DFT results

* Si-Si bond rupture of Si(OH)₂-Si under attack by HF₂⁻ (with NH₄⁺) in aqueous solution, on an edge of a ten-atom cage of silicon with H caps, as on a (100) face (cluster model), 3 more waters included explicitly, 1 mol dm⁻³ etchant with its components already associated, proceeds associatively: PBE0-D3(BJ)/SMD//B3LYP-D4 (remark: this method missed its lab check) ΔGPC relative to isolated reactants (T = 25 °C) -61.7 kJ/mol
* aqueous cleavage of the Si-O bond of Si-OH at a corner of the cube Si8O12, whose other corners bear H (a cluster model of SiO2) by HF2⁻, associative pathway, 3 additional explicit waters, etchant concentration 1 mol/L: PBE0-D3(BJ)/SMD//B3LYP-D4 (remark: this method missed its lab check) ΔGPC relative to isolated reactants (T = 25 °C) 40.4 kJ/mol